Calculated properties

crystal  space group  case  method  remark  result
wurtzite GaN  P63mc  S on N's site next to a vacancy of Ga, charge -2, Cs symmetry, local vibrational mode: the 4th highest of 4, in a phonon gap  r2SCAN meta-GGA  its lab check passed, but had no case like this  Δω_harm (³²S → ³⁴S, defect S atom) -4.5 1/cm
MgO  -  titanium at the magnesium position (TiMg), charge +1, 1 unpaired electron, no free-carrier scattering, 1e20 defects/cm³  r2SCAN + T-matrix and Boltzmann transport  this method missed its lab check on dopants that give free carriers; the defect's scattering is probably a little low; leaves out scattering by the defect's spin or reorientation  reduction in lattice thermal conductivity at room temperature 11 %; additional thermal resistivity at room temperature 2.2 m K/kW
amorphous In-Ga-Zn oxide (In:Ga:Zn = 2:1:2)  -  In atom (with a share of the trapped electrons; neighbours O at 2.15, 2.18, 2.26, 2.28 and 2.41 Å; nearest metal In at 2.98 Å; 2.29 Å from the defect) at an O vacancy holding one H (charge -1; as H on metal; the missing O was bonded to 3 In and 1 Zn; nearest metals In at 1.8 Å, In at 2.2 Å, Zn at 2.2 Å, In at 2.3 Å and Zn at 3.7 Å)  LAK ΔSCF on r2SCAN geometries  not checked against measurements; a learned potential made the glass; it may ionize in a larger cell; metals trap two of the electrons, and in HSE06 such forms are almost never as stable as charge +1; without the cell's charged background, about 0.2 eV higher per unit of positive charge  In 3d core-level binding energy shift relative to the In average in the defect-free film -0.31 eV
gas-phase ligand-exchange reaction Pt(CH₃)F₅ + Al(CH₃)₃ → Pt(CH₃)₂F₄ + Al(CH₃)₂F  -  -  transition-state theory with Eckart tunneling on PW6B95-D3(BJ)//ωB97X-D3(BJ)  not checked against measurements; in ωB97M-V at 300 °C it's limited by collisions, so only an upper bound; a species has a lower, rearranged form; a lower saddle may exist; needs a change of spin, so may be far slower; overstated, as the saddle lies below the reactants; the pair may be trapped as a complex; a path in another spin may be far faster; strong spin-orbit coupling is left out; a species is a high-lying triplet, not what would really form  log10(k_∞/cm³ molecule⁻¹ s⁻¹) at 100 °C on the triplet surface -9.5; log10(k_∞/cm³ molecule⁻¹ s⁻¹) at 200 °C on the triplet surface -9.5; log10(k_∞/cm³ molecule⁻¹ s⁻¹) at 300 °C on the triplet surface -9.4; log10(k_∞/cm³ molecule⁻¹ s⁻¹) at 400 °C on the triplet surface -9.4
reaction Rh(MeCp)* + H* → Rh* + MeCpH* on Rh(211)  -  MeCpH: 1-methylcyclopentadiene  harmonic transition-state theory on rev-vdW-DF2  this method missed its lab check on barriers; an adsorbate's ring lies on the surface, and has nearly left its metal; the saddle is only one stage's, and another may be higher; the barrier may be too low, as DFT didn't follow the whole path; DFT didn't follow the whole path  log10 of the site-normalized forward rate constant in s⁻¹ at unit coverages, 200 °C -4.0; log10 of the site-normalized forward rate constant in s⁻¹ at unit coverages, 300 °C -1.2; log10 of the site-normalized forward rate constant in s⁻¹ at unit coverages, 400 °C 0.8
formation of SiH₃* and H* from SiH₄* on the Ni/Si-terminated NiSi(111) slab with CO preadsorbed at a surface density of 8.6 nm⁻²  -  1.16 nm² cell  rev-vdW-DF2  this method missed its lab check on clean surfaces' barriers; the surface itself rearranges; the layer rearranges into a higher form than its reference, and a lower one may exist; the barrier may be too low, as DFT didn't follow the whole path  activation energy from the adsorbed reactant 1.16 eV; activation energy of the reverse reaction from the separately adsorbed products 1.68 eV; TS energy vs. gas-phase reactant 0.89 eV
reaction Ru(dmbd)(CO)3* → Ru(CH3C(CH)C(CH2)CH3)(CO)3* + H* on Ru(10-15) precovered with 1.2 dmbd per nm²  -  1.69 nm² cell, dmbd: 2,3-dimethylbutadiene  harmonic transition-state theory on optB88-vdW//rev-vdW-DF2  the same calculation in rev-vdW-DF2 missed its lab check on clean surfaces' barriers; an adsorbed state may be short-lived; may be too fast, as any rise to the separated fragments isn't counted  200 °C forward rate constant, log10(k/s⁻¹) 3.9; 300 °C forward rate constant, log10(k/s⁻¹) 5.2; 400 °C forward rate constant, log10(k/s⁻¹) 6.1
NbAl₃  I4/mmm  nickel at the niobium position (NiNb)  PBEsol on r2SCAN geometries  not checked against measurements  defect formation energy of dissolved Ni, chemical potentials fixed by bulk Ni and bulk Nb 1.34 eV
a-InGaZnO (In:Ga:Zn = 2:3:1)  -  In atom (neighbours O at 2.07, 2.09, 2.19, 2.20 and 2.21 Å; nearest metal Ga at 3.22 Å; 1.98 Å from the defect) at an O vacancy (charge +2; the missing O was bonded to 1 In and 2 Ga; nearest metals Ga at 2.0 Å, In at 2.0 Å, Ga at 3.0 Å, Ga at 3.1 Å and Ga at 3.5 Å)  LAK ΔSCF on r2SCAN geometries  not checked against measurements; a learned potential made the glass; without the cell's charged background, about 0.2 eV higher per unit of positive charge  In 3d core-level binding energy shift relative to the In average in the defect-free film 0.40 eV
(Ca, Zr) co-substituted perovskite SrTiO₃ (4 Ca on Sr sites and 4 Zr on Ti sites per 8 formula units)  -  one quasi-random cell, stress-free, space group P1  GGA-PBEsol  not checked against measurements  min. optical phonon freq. at Γ (40 atoms/cell, no NAC) 73 1/cm; highest zone-centre optical phonon frequency in the 40-atom cell without LO-TO splitting 793 1/cm
amorphous In-Ga-O with In:Ga = 1:2  -  O atom (bonded to 1 In and 2 Ga at 1.87 to 2.05 Å), defect-free, quenched sample 7  LAK on r2SCAN geometries  such values missed their lab check; a learned potential made the glass  ¹⁷O NMR quadrupolar coupling parameter C_Q 4.44 MHz
α-quartz GeO₂  P3₁21  yttrium at the germanium position (YGe), charge -1  r2SCAN meta-GGA  such values missed their lab check  initial-state ΔE_B(O 1s) w.r.t. perfect crystal (avg. of 2 atoms at r = 2.1 Å from defect center, lower-valued of 2 site types at this r) -2.09 eV; initial-state ΔE_B(O 1s) w.r.t. perfect crystal (avg. of 2 atoms at r = 2.1 Å from defect center, higher-valued of 2 site types at this r) -2.04 eV; O 1s core-electron binding energy shift ΔCEBE referenced to defect-free bulk (initial-state model, mean of 2 atoms at a distance of 3.3 Å from the defect centre) -0.36 eV; Ge 2p initial-state CLS (binding-energy scale, perfect-crystal reference) of one atom at a distance of 3.3 Å from the defect centre -1.01 eV; initial-state ΔE_B(Ge 2p) w.r.t. perfect crystal (avg. of 2 atoms at r = 3.4 Å from defect center, lower-valued of 2 site types at this r) -1.07 eV; initial-state Ge 2p core-level binding energy shift relative to the pristine crystal for an atom 3.4 Å from the defect center (higher value of 2 inequivalent site types at that distance) -1.02 eV